Crystal	Symmetry	Case	Method	Remark	Result	expt.
rhombohedral CdOsF6	R-3	neutral fluorine vacancy, calculated in a cell of 32 atoms	r2SCAN+rVV10	-	spin polarisation near the Fermi level -99.77 %; net spin magnetization integrated over the cell 9 μB	-
tetragonal KNaLaNbO5	P4/nmm	tantalum on the niobium site, 1 in every 4 substituted	PBEsol	-	substitution energy -0.51 eV	-
MnFe2Ge	-	(110) surface slab, thickness ~8 Å, Ru replacing the outermost Fe atoms	r2SCAN	doubtful	net spin moment 1.56 μB/atom	-
trigonal TaSn3S2Se6	P3m1	neutral selenium vacancy (site 1 of 6), calculated in a cell of 48 atoms	rVV10	doubtful: the average over energy may be far from the value at the Fermi level itself, and can even change the other way	DOS near EF (about ±0.4 eV) 0.226 states/eV per atom	-
monoclinic LiRuPb2O6	P21/c	chlorine on the oxygen site (site 3 of 3), 1 in every 24 substituted	HISS	-	net spin magnetization integrated over the cell 5.146 μB; largest on-site spin moment 1.708 μB	-
wolframite-type InVO4	-	calcium on the indium site, 1 in every 4 substituted	r2SCAN	-	net spin magnetization integrated over the cell 1 μB; largest on-site spin moment 0.234 μB	-
hexagonal Sc6PtSe2	P-62m	(10-10) face, 12.9 Å slab	r2SCAN	-	mean distance to the closest neighbouring atom 2.740 Å; geometric slab thickness excluding atomic radii 11.07 Å; shortest interatomic distance d_min 2.591 Å	-
ZrS2Br2	-	neutral sulfur vacancy (site 1 of 2) in a sheet, calculated in a cell of 30 atoms	HSE06	doubtful	conduction band minimum below the vacuum level 4.41 eV	-
tetragonal Zn2TiO4	-	molybdenum on the titanium site, 1 in every 4 substituted	PBEsol+DMFT	-	long-time d-shell moment in the paramagnet (maximum over sites) 1.745 μB; largest unscreened (instantaneous) d-shell local moment 2.125 μB	-
SrB2C2	P4/mbm	(100) surface, 8.1 Å film	HSEsol+SOC	doubtful: it includes the strain energy of another functional's geometry	surface energy σ 2.13 J/m²	-
In2Al3P2As3	C2	(100) surface, 13.6 Å film	PBEsol	-	E_vac − E_VBM 4.74 eV	-
tetragonal La2Rh2Au	P4/mbm	neutral lanthanum self-interstitial, 30-atom simulation cell, with respect to the elemental phases	r2SCAN	-	formation energy 1.93 eV	-
tetragonal PdTl2	I4/mcm	(101) face, 10.9 Å slab	PBEsol	-	theoretical band gap 0.00 eV	bulk PdTl2 (C16, I4/mcm): band gap = 0 eV (a metal, no gap)
orthorhombic MgY3Ir3Zn2	Amm2	(010) face, 12.2 Å slab	SG4	doubtful: it includes the strain energy of another functional's geometry	surface energy σ 1.59 J/m²	-
orthorhombic K8Na4P2BiSb	Imm2	-	PBEsol	-	mean atomic volume 33.7 Å³/atom	-
Pd6NiIn5	Immm	-	r2SCAN	-	mean atomic volume 16.7 Å³/atom	-